{"compound": "La2MgNi2", "space_group": "P4/mbm", "method": "r2SCAN, quasi-harmonic to first order", "r²SCAN orientation-averaged coefficient of linear thermal expansion at room temperature [ppm/°C]": 16.2, "mean linear CTE (300–1000 K, r2SCAN) [ppm/°C]": 16.8, "thermodynamic Gruneisen parameter γ_th at room temperature from the r2SCAN meta-GGA": 1.49, "constant-volume thermal pressure coefficient at room temperature from the r2SCAN functional [MPa/K]": 2.69}
{"compound": "AcTeBr", "space_group": "P4/nmm", "method": "r2SCAN, quasi-harmonic to first order", "r²SCAN orientation-averaged coefficient of linear thermal expansion at room temperature [ppm/°C]": 15.3, "mean linear CTE (300–1000 K, r2SCAN) [ppm/°C]": 15.5, "thermodynamic Gruneisen parameter γ_th at room temperature from the r2SCAN meta-GGA": 1.92, "constant-volume thermal pressure coefficient at room temperature from the r2SCAN functional [MPa/K]": 2.31}
{"compound": "GdY(PO4)2", "space_group": "I-4m2", "method": "r2SCAN, quasi-harmonic to first order", "r²SCAN orientation-averaged coefficient of linear thermal expansion at room temperature [ppm/°C]": 4.1, "mean linear CTE (300–1000 K, r2SCAN) [ppm/°C]": 5.2, "thermodynamic Gruneisen parameter γ_th at room temperature from the r2SCAN meta-GGA": 0.75, "constant-volume thermal pressure coefficient at room temperature from the r2SCAN functional [MPa/K]": 1.70}
{"compound": "Ni2PrAs2", "space_group": "I4/mmm", "method": "r2SCAN, quasi-harmonic to first order", "r²SCAN orientation-averaged coefficient of linear thermal expansion at room temperature [ppm/°C]": 14.1, "mean linear CTE (300–1000 K, r2SCAN) [ppm/°C]": 14.7, "thermodynamic Gruneisen parameter γ_th at room temperature from the r2SCAN meta-GGA": 2.15, "constant-volume thermal pressure coefficient at room temperature from the r2SCAN functional [MPa/K]": 5.09}
{"compound": "Be2SiS4", "space_group": "I-42m", "method": "r2SCAN, quasi-harmonic to first order", "r²SCAN orientation-averaged coefficient of linear thermal expansion at room temperature [ppm/°C]": 7.5, "mean linear CTE (300–1000 K, r2SCAN) [ppm/°C]": 9.3, "thermodynamic Gruneisen parameter γ_th at room temperature from the r2SCAN meta-GGA": 0.78}
{"compound": "rocksalt lanthanum monosulfide", "lab value": "linear thermal expansion coefficient 11.6 10⁻⁶/K (cubic)", "method": "r2SCAN+rVV10, quasi-harmonic to first order", "r²SCAN orientation-averaged coefficient of linear thermal expansion at room temperature [ppm/°C]": 9.3, "mean linear CTE (300–1000 K, r2SCAN) [ppm/°C]": 10.0, "thermodynamic Gruneisen parameter γ_th at room temperature from the r2SCAN meta-GGA": 1.54, "constant-volume thermal pressure coefficient at room temperature from the r2SCAN functional [MPa/K]": 2.39}
{"compound": "ScZr", "space_group": "Pmmn", "method": "r2SCAN, quasi-harmonic to first order", "r²SCAN orientation-averaged coefficient of linear thermal expansion at room temperature [ppm/°C]": 6.7, "mean linear CTE (300–1000 K, r2SCAN) [ppm/°C]": 7.1, "thermodynamic Gruneisen parameter γ_th at room temperature from the r2SCAN meta-GGA": 0.87}
{"compound": "Ni2Si3P5", "space_group": "Imm2", "method": "r2SCAN, quasi-harmonic to first order", "r²SCAN orientation-averaged coefficient of linear thermal expansion at room temperature [ppm/°C]": 4.7, "mean linear CTE (300–1000 K, r2SCAN) [ppm/°C]": 6.4, "thermodynamic Gruneisen parameter γ_th at room temperature from the r2SCAN meta-GGA": 0.75, "constant-volume thermal pressure coefficient at room temperature from the r2SCAN functional [MPa/K]": 1.52}
{"compound": "CrHo2O6", "space_group": "I4_1/acd", "method": "r2SCAN, quasi-harmonic to first order", "r²SCAN orientation-averaged coefficient of linear thermal expansion at room temperature [ppm/°C]": 12.0, "mean linear CTE (300–1000 K, r2SCAN) [ppm/°C]": 13.1, "thermodynamic Gruneisen parameter γ_th at room temperature from the r2SCAN meta-GGA": 1.69, "constant-volume thermal pressure coefficient at room temperature from the r2SCAN functional [MPa/K]": 4.27}
{"compound": "tin triphosphide", "space_group": "R-3m", "method": "r2SCAN, quasi-harmonic to first order", "r²SCAN orientation-averaged coefficient of linear thermal expansion at room temperature [ppm/°C]": 12.9, "mean linear CTE (300–1000 K, r2SCAN) [ppm/°C]": 13.5, "thermodynamic Gruneisen parameter γ_th at room temperature from the r2SCAN meta-GGA": 0.97, "constant-volume thermal pressure coefficient at room temperature from the r2SCAN functional [MPa/K]": 1.67}
{"compound": "strontium trisulfide", "space_group": "P-42_1m", "method": "r2SCAN, quasi-harmonic to first order", "r²SCAN orientation-averaged coefficient of linear thermal expansion at room temperature [ppm/°C]": 23.4, "thermodynamic Gruneisen parameter γ_th at room temperature from the r2SCAN meta-GGA": 1.73}
{"compound": "AlTaO4", "space_group": "C2/m", "method": "r2SCAN, quasi-harmonic to first order", "r²SCAN orientation-averaged coefficient of linear thermal expansion at room temperature [ppm/°C]": 3.4, "mean linear CTE (300–1000 K, r2SCAN) [ppm/°C]": 4.8, "thermodynamic Gruneisen parameter γ_th at room temperature from the r2SCAN meta-GGA": 0.81, "constant-volume thermal pressure coefficient at room temperature from the r2SCAN functional [MPa/K]": 2.00}
{"compound": "sphalerite (zinc sulfide)", "lab value": "linear thermal expansion coefficient 6.2 10⁻⁶/K (zincblende, 300 K), Grüneisen parameter -0.14 (zincblende, low-temperature limit, from thermal expansion)", "method": "r2SCAN, quasi-harmonic to first order", "r²SCAN orientation-averaged coefficient of linear thermal expansion at room temperature [ppm/°C]": 7.2, "mean linear CTE (300–1000 K, r2SCAN) [ppm/°C]": 8.1, "thermodynamic Gruneisen parameter γ_th at room temperature from the r2SCAN meta-GGA": 0.88, "constant-volume thermal pressure coefficient at room temperature from the r2SCAN functional [MPa/K]": 1.67}
{"compound": "CaHSeI", "space_group": "Ima2", "method": "r2SCAN, quasi-harmonic to first order", "r²SCAN orientation-averaged coefficient of linear thermal expansion at room temperature [ppm/°C]": 25.1, "thermodynamic Gruneisen parameter γ_th at room temperature from the r2SCAN meta-GGA": 0.81, "constant-volume thermal pressure coefficient at room temperature from the r2SCAN functional [MPa/K]": 0.95, "axial thermal expansivity along a at room temperature from r²SCAN [ppm/°C]": 6.4, "linear thermal expansion coefficient along the b axis at room temperature (r2SCAN) [ppm/°C]": 54.7, "thermal expansion coefficient along the c axis at room temperature calculated with r2SCAN [ppm/°C]": 14.1}
{"compound": "KMgBS3", "space_group": "P213", "method": "r2SCAN, quasi-harmonic to first order", "r²SCAN orientation-averaged coefficient of linear thermal expansion at room temperature [ppm/°C]": 24.2, "thermodynamic Gruneisen parameter γ_th at room temperature from the r2SCAN meta-GGA": 1.44, "constant-volume thermal pressure coefficient at room temperature from the r2SCAN functional [MPa/K]": 2.07}